At the r2SCAN meta-GGA level, VScB4(11-20) surface [P6/mmm] (film 4.5 angstroms in thickness) shows a workfunction of 4.54 eV.
According to v2-sregTM, Pt3TiSi6 [P3m1] has a D(E) averaged from about 0.2 eV below to about 0.2 eV above EF of 0.403 states/eV per atom.
At the MACE-MPA-0 (machine-learned potential) level, MnYSiN [P4/nmm] (remark: without LO-TO splitting) shows a highest phonon wavenumber at q = 0 (without LO–TO splitting) of 762 cm^-1.
At the DFT-LDA level, AgCuHgSiS4 [I-4] (remark: doubtful: it includes the strain energy of another functional's geometry) shows an enthalpy of formation of -0.48 eV atom⁻¹.